Calculated properties

When Ir3Li (Imm2, #44) is calculated with TASK (remark: not checked against measurements), the SF, summed over both spins is 39.6 Å⁻², the average carrier speed at the Fermi level is 6.67 ×10⁵ m/s and the Fermi-level DOS per atom is 0.583 states/(eV atom).